{"compound": "monoclinic O6S2Sr", "space_group": "P2_1/c, no. 14", "method": "DFT-r2SCAN", "net moment [μB per atom]": 0.0}
{"compound": "trigonal GeSb4Se4", "space_group": "P-3m1, no. 164", "method": "r2SCAN+D4", "energy of formation [eV per atom]": -0.2}